Compound & Symmetry & Theory & V/N [Å³ per atom] \\
\hline
TiAuZn$_2$ intermetallic & P4/mmm, no. 123 & SCAN+rVV10 & 15.1 \\
LiZrCoPb intermetallic & P4$_2$/mmc, no. 131 & r²SCAN & 16.6 \\